Simulation summary

1. zincite (ZnO), N_O-v_O pair, charge state -1, Cs symmetry: PBEsol at r2SCAN's lattice ⟨d(N–Zn)⟩ over 4 Zn neighbors of the defect N 1.915 Å